{"compound": "α-germanium", "system": "Na_Ge center, q = -3, off-site relaxation to a geometry resembling Na_i + neighboring vacancy", "method": "HSE06 (partly with r²SCAN force constants) + T-matrix", "remark": "not checked against measurements; from a small supercell, whose images affect the defect strongly; rough, as an atom is too loosely held to be harmonic", "lowest resonance frequency in phonon scattering from the phase shifts, including broad resonances [THz]": 1.8}
{"compound": "zinc-blende boron nitride", "system": "H_i center, uncharged, spin magnetic moment 1 μB", "method": "r²SCAN + T-matrix", "remark": "not checked against measurements; leaves out scattering by the defect's spin or reorientation", "lowest resonance frequency in phonon scattering from the phase shifts, including broad resonances [THz]": 13}
{"compound": "rutile GeO2", "space_group": "P42/mnm", "system": "Ga on Ge's site, charge -1", "method": "r²SCAN + T-matrix", "remark": "not checked against measurements; the defect's scattering is probably a little low; a charged defect's resonance can depend on the cell's size", "lowest resonance frequency in phonon scattering from the phase shifts, including broad resonances [THz]": 9.3}
{"compound": "β-gallium oxide", "system": "Ce_Ga center, octahedral Ga site, +1 charge state", "method": "PBEsol (partly with r²SCAN force constants) + T-matrix", "remark": "not checked against measurements; the defect's scattering is probably a little low; a charged defect's resonance can depend on the cell's size", "lowest resonance frequency in phonon scattering from the phase shifts, including broad resonances [THz]": 1.7}
{"compound": "diamond cubic silicon", "system": "Al_i center, charge state +1", "method": "PBEsol (partly with r²SCAN force constants) + T-matrix", "remark": "not checked against measurements; from a small supercell, whose images affect the defect strongly", "lowest resonance frequency in phonon scattering from the phase shifts, including broad resonances [THz]": 6.8}
{"compound": "cubic magnesium oxide", "space_group": "Fm-3m", "system": "Pd_Mg center, charge state +2", "method": "PBEsol (partly with r²SCAN force constants) + T-matrix", "remark": "not checked against measurements; the defect's scattering is probably a little low; a charged defect's resonance can depend on the cell's size", "lowest resonance frequency in phonon scattering from the phase shifts, including broad resonances [THz]": 11}
{"compound": "rhombohedral indium gallium zinc oxide", "space_group": "R3m", "system": "As_In center, ordered approximant, net defect charge +2 e", "method": "r²SCAN + T-matrix", "remark": "not checked against measurements; the defect's scattering is probably a little low; a charged defect's resonance can depend on the cell's size; the real, disordered material conducts heat much less well", "lowest resonance frequency in phonon scattering from the phase shifts, including broad resonances [THz]": 2.5}
{"compound": "beta-silicon carbide", "system": "Gd_Si center, charge state -1", "method": "PBEsol (partly with r²SCAN force constants) + T-matrix", "remark": "not checked against measurements; the defect's scattering is probably a little low; a charged defect's resonance can depend on the cell's size; from a small supercell, whose images affect the defect strongly", "lowest resonance frequency in phonon scattering from the phase shifts, including broad resonances [THz]": 3.2}
{"compound": "wurtzite gallium nitride", "system": "Pt_Ga center, neutral charge state, spin magnetic moment 3 μB", "method": "r²SCAN + T-matrix", "remark": "not checked against measurements; leaves out scattering by the defect's spin or reorientation", "lowest resonance frequency in phonon scattering from the phase shifts, including broad resonances [THz]": 2.1}
{"compound": "ZB gallium arsenide", "system": "I_As center, charge state +2", "method": "PBEsol (partly with r²SCAN force constants) + T-matrix", "remark": "not checked against measurements; the defect's scattering is probably a little low; a charged defect's resonance can depend on the cell's size", "lowest resonance frequency in phonon scattering from the phase shifts, including broad resonances [THz]": 3.4}
{"compound": "diamond (carbon)", "system": "Ca_C center, zero net charge", "method": "HSE06 (partly with r²SCAN force constants) + T-matrix", "remark": "not checked against measurements; rough, as its electronic state depends on the k-points", "lowest resonance frequency in phonon scattering from the phase shifts, including broad resonances [THz]": 6.6}
{"compound": "wurtzite ZnO", "space_group": "P63mc", "system": "Au on Zn's site, charge -1, Au relaxed off the site", "method": "r²SCAN + T-matrix", "remark": "not checked against measurements; the defect's scattering is probably a little low; a charged defect's resonance can depend on the cell's size", "lowest resonance frequency in phonon scattering from the phase shifts, including broad resonances [THz]": 1.5}
{"compound": "rutile tin dioxide", "space_group": "P42/mnm", "system": "S_O center, zero net charge", "method": "HSE06 (partly with r²SCAN force constants) + T-matrix", "remark": "not checked against measurements", "lowest resonance frequency in phonon scattering from the phase shifts, including broad resonances [THz]": 3.0}
{"compound": "cubic BAs", "space_group": "F-43m", "system": "interstitial O, neutral", "method": "HSE06 (partly with r²SCAN force constants) + T-matrix", "remark": "not checked against measurements; from a small supercell, whose images affect the defect strongly; rough, as an atom is too loosely held to be harmonic", "lowest resonance frequency in phonon scattering from the phase shifts, including broad resonances [THz]": 1.5}
{"compound": "zinc-blende AlAs", "space_group": "F-43m", "system": "interstitial O, charge -2", "method": "PBEsol (partly with r²SCAN force constants) + T-matrix", "remark": "not checked against measurements; the defect's scattering is probably a little low; a charged defect's resonance can depend on the cell's size", "lowest resonance frequency in phonon scattering from the phase shifts, including broad resonances [THz]": 3.4}
{"compound": "wurtzite InN", "space_group": "P63mc", "system": "interstitial Fe, charge +2, 4 unpaired electrons", "method": "PBEsol (partly with r²SCAN force constants) + T-matrix", "remark": "not checked against measurements; the defect's scattering is probably a little low; a charged defect's resonance can depend on the cell's size; leaves out scattering by the defect's spin or reorientation; the host's gap nearly or wholly closes in this functional", "lowest resonance frequency in phonon scattering from the phase shifts, including broad resonances [THz]": 4.3}
{"compound": "c-boron phosphide", "system": "Ge_B center, charge state +1", "method": "r²SCAN + T-matrix", "remark": "not checked against measurements", "lowest resonance frequency in phonon scattering from the phase shifts, including broad resonances [THz]": 5.1}
{"compound": "zinc-blende indium phosphide", "space_group": "F-43m", "system": "Pt_i center, zero net charge", "method": "r²SCAN + T-matrix", "remark": "not checked against measurements; rough, as an atom is too loosely held to be harmonic", "lowest resonance frequency in phonon scattering from the phase shifts, including broad resonances [THz]": 0.58}
{"compound": "alpha-alumina", "system": "Pd_Al center, charge state +1", "method": "PBEsol (partly with r²SCAN force constants) + T-matrix", "remark": "not checked against measurements; the defect's scattering is probably a little low; a charged defect's resonance can depend on the cell's size", "lowest resonance frequency in phonon scattering from the phase shifts, including broad resonances [THz]": 8.6}
{"compound": "monoclinic hafnium oxide", "system": "vacancy on Hf's site, charge state -4", "method": "PBEsol (partly with r²SCAN force constants) + T-matrix", "remark": "not checked against measurements; the defect's scattering is probably a little low; a charged defect's resonance can depend on the cell's size; the change in the bonds probably reaches beyond the atoms calculated; the host's anharmonic force constants fit less well than usual; a lower structure may have been missed; this charge state may not be the stable one", "lowest resonance frequency in phonon scattering from the phase shifts, including broad resonances [THz]": 2.9}
{"compound": "zinc-blende Ge0.5Si0.5", "system": "Fe_Si center, ordered approximant, q = -2 defect with 4 unpaired e⁻", "method": "PBEsol (partly with r²SCAN force constants) + T-matrix", "remark": "not checked against measurements; leaves out scattering by the defect's spin or reorientation; the real, disordered material conducts heat much less well; sensitive to a small gap between the defect's levels", "lowest resonance frequency in phonon scattering from the phase shifts, including broad resonances [THz]": 1.7}
{"compound": "β-silicon nitride", "system": "Y_Si center, charge state -1", "method": "PBEsol (partly with r²SCAN force constants) + T-matrix", "remark": "not checked against measurements; the defect's scattering is probably a little low; a charged defect's resonance can depend on the cell's size; this method makes the pure crystal's conductivity far too high", "lowest resonance frequency in phonon scattering from the phase shifts, including broad resonances [THz]": 2.9}
{"compound": "wurtzite aluminum nitride", "system": "Pt_Al center, charge state -3, Pt relaxed off-center", "method": "HSE06 (partly with r²SCAN force constants) + T-matrix", "remark": "not checked against measurements; the defect's scattering is probably a little low; a charged defect's resonance can depend on the cell's size", "lowest resonance frequency in phonon scattering from the phase shifts, including broad resonances [THz]": 1.9}